Simulation summary

formula; symmetry; system; method; remark; result
hydroxylated m-HfO₂(-111) with 2.3 terminal and 2.3 bridging OH groups per nm²; -; "band of the bend of OH bonded to two Hf (mixed with the Hf-O stretch of OH bonded to two Hf; the 4th highest in wavenumber of 5 such; one mode per cell) at the reacting site after the step (O)2HfCl2* + H2O → (O)2HfCl(OH)* + HCl (earlier: HfCl4 binds at O-H and loses Cl as HCl, then the grafted group loses Cl as HCl to another O-H), 1.3 nm² cell"; r²SCAN+rVV10; "the product may have lower forms; less sure, as it couples to atoms that were held"; fraction of the band's vibrational character from the assigned motion 60 %
surface reaction between WOCl₄* and BH₂* giving WOCl₃* and BH₂Cl* on tungsten (110); -; -; optB88-vdW//rev-vdW-DF2; "the same calculation in rev-vdW-DF2 missed its lab check; only an estimate, as no saddle converged; further bonds break past the saddle"; reaction barrier referenced to the separately adsorbed reactants 0.44 eV
gaseous GeH(NH2); -; name: amidohydridogermanium; ωB97X-D3(BJ); -; "zero-point energy correction 0.887 eV; lowest vibrational frequency in the harmonic approximation 495 cm⁻¹; harmonic wavenumber of the highest-frequency mode 3710 cm⁻¹"
free-standing 2H-WSe₂ monolayer with an adsorbed W atom; -; -; HSE06 hybrid DFT; -; "thermodynamically stable charge state with the Fermi level at mid-gap 0.00 e; maximum stable charge state 1 e; q_min (stable charge states) -1 e"
bare NiAl(110); -; N atom (bonded to N, and to Al and 2 Ni of the surface) of intact adsorbed N2O, coverage 1.08 per nm²; r²SCAN ΔSCF on r²SCAN+rVV10 geometries; "its lab check passed, but had no case like this; at best metastable, as a reacted form is lower"; nitrogen 1s electron binding energy below the Fermi level after calibration against a single experimental peak 398.05 eV
substitutional Ag on the Ni site 3.8 Å below the Ni-terminated δ-Ni₂Si(100) surface; -; axes b < a < c; BEEF-vdW on rescaled rev-vdW-DF2 geometries; "the same calculation in rev-vdW-DF2 missed its lab check on pure metals; the clean slab may be magnetic"; ΔE for host + Ag(s) → host with Ag replacing one Ni + Ni(s, ferromagnetic) 2.10 eV
bimolecular gas-phase insertion step SiF₂ + TiI₄ → Ti(SiF₂I)I₃; -; -; transition-state theory with Eckart tunneling on ωB97M-V//ωB97X-D3(BJ); "this method missed its lab check on rates; overstated, as the saddle lies below the reactants; may be far slower at low pressure"; "common logarithm of the limiting high-pressure reaction probability per collision at 100 °C -3.9; common logarithm of the limiting high-pressure reaction probability per collision at 200 °C -4.0; common logarithm of the limiting high-pressure reaction probability per collision at 300 °C -4.1; common logarithm of the limiting high-pressure reaction probability per collision at 400 °C -4.2"
acetic acid adsorbed on dried amorphous SiO2, with strained, exposed Si and 1.4 free OH per nm²; -; coverage 0.69 per nm², reacted: split into C2H3O2 (on Si) and H (on O), 1 O-H bond opened; HSE06-D3//r²SCAN+rVV10; "the same calculation in r2SCAN+rVV10 missed its lab check; one small patch, and a learned potential made the glass; the surface is metastable, as it has a lower form; other products may be lower"; E_ads for reactive adsorption from the gas phase (negative if exothermic) -2.33 eV
Cu_Al at the (101)[010] symmetric tilt grain boundary in θ-CuAl₂; -; substituting on the most open Al site, one antisite atom per 0.92 nm²; r2SCAN meta-GGA; "not checked against measurements; a lower structure of the clean boundary exists"; segregation energy from substitutional solution in the CuAl₂ bulk (negative when the solute is bound) 0.15 eV
clean Si(111)-2×2 with adatoms; -; "band of the Si-Si stretch of SiH2 bonded to C and Si (mixed with the motion of the slab's own bonds; one mode per cell) at the reacting site after the step SiH3CH3(g) → SiH2CH3* + H* (at an adatom and the nearest rest atom (bare Si and bare Si)), 1.5 nm² cell"; rev-vdW-DF2; the product may have lower forms; harmonic vibrational frequency 436 cm⁻¹
AlSb; F-43m; Ta on Al's site; HSE06 hybrid DFT; "spin-orbit coupling matters here, and is left out; less sure for a partly filled d or f shell; a charge may not be stable"; "acceptor ionization energy (0/-1) 1.62 eV; (0/-1) level's depth below the conduction band minimum 0.13 eV; (-1/-2) level relative to the valence band maximum 1.70 eV; (-1/-2) level's depth below the conduction band minimum 0.06 eV"
gas-phase electron-impact dissociative ionization Se(CF₃) + e⁻ → Se⁺ + CF₃ + 2e⁻; -; -; PBE0-D3(BJ)//ωB97X-D3(BJ); not checked against measurements; thermochemical threshold at 0 K 12.32 eV